Calculated properties

[ωB97M(2) with measured sublimation enthalpies and rev-vdW-DF2's formation energy of the solid] the reaction Ru(dmbd)(CO)3(g) + Al(C2H5)3(g) → RuAl(s) + dmbd(g) + 3 C2H4(g) + 3 CO(g) + 3/2 H2(g), dmbd: 2,3-dimethylbutadiene (remark: the same calculation in ωB97M-V missed its lab check): ΔH_298K for the reaction = 3.59 eV
[ωB97M(2) with measured sublimation enthalpies and rev-vdW-DF2's formation energy of the solid] the reaction Sc(Me-amd)Cp2(g) + 3/2 SiCl4(g) → ScSi(s) + 1/2 SiCl2(g) + 7 C2H2(g) + N2(g) + 5 HCl(g), Me-amd: N,N'-dimethylacetamidinate (remark: the same calculation in ωB97M-V missed its lab check): ΔH_298K for the reaction = 21.30 eV
[CCSD(T) with measured sublimation enthalpies and rev-vdW-DF2's formation energy of the solid] reaction 8/3 Ti(CH3)Cl3(g) + 8/3 [Al(CH3)2Cl]2(g) → TiAl2(s) + 5/3 TiCl4(g) + 10/3 Al(CH3)Cl2(g) + 10 CH3(g): ΔH_298K for the reaction = 19.50 eV
[CCSD(T) with measured sublimation enthalpies] reaction Ni(tmeda)Cl2(g) + SiH4(g) → Ni(s) + tmeda(g) + SiCl2(g) + 2 H2(g), tmeda: tetramethylethylenediamine: ΔH_298K for the reaction = 1.46 eV
[ωB97M-V with measured sublimation enthalpies] reaction of one gaseous WCl6 with one gaseous B2H6 to give solid tungsten plus 2 gaseous BCl3 and 3 gaseous H2 (remark: this method missed its lab check): ΔH_298K for the reaction = -3.37 eV
[CCSD(T) with measured sublimation enthalpies] PtF6 (g) + 3 SiH4 (g) = Pt (s) + 3 SiF2 (g) + 6 H2 (g): ΔH_298K for the reaction = -14.79 eV
[ωB97M-V with measured sublimation enthalpies and rev-vdW-DF2's formation energy of the solid] the reaction CoCp(CO)2(g) + 2 Si2Cl6(g) + 5/2 H2(g) → CoSi(s) + 3 SiCl4(g) + CH3CH2CH3(g) + C2H2(g) + 2 CO(g) (remark: this method missed its lab check): ΔH_298K for the reaction = -1.87 eV
[ωB97M-V with measured sublimation enthalpies and rev-vdW-DF2's formation energy of the solid] reaction Cu(hfac)(cod)(g) + 3 Al(CH3CH(CH2)CH3)3(g) → CuAl2(s) + Al(CH3CH(CH2)CH3)2(hfac)(g) + cod(g) + 7/2 CH3CH(CH3)CH3(g) + 7/2 CH3C(CH2)CH3(g), cod: 1,5-cyclooctadiene, hfac: hexafluoroacetylacetonate (remark: this method missed its lab check): ΔH_298K for the reaction = -2.12 eV
[ωB97M-V with measured sublimation enthalpies and rev-vdW-DF2's formation energy of the solid] the reaction NiCp(NO)(g) + 2 AlI3(g) + 4 H2(g) → NiAl(s) + AlCp(g) + 1/2 N2(g) + H2O(g) + 6 HI(g) (remark: this method missed its lab check): ΔH_298K for the reaction = 0.81 eV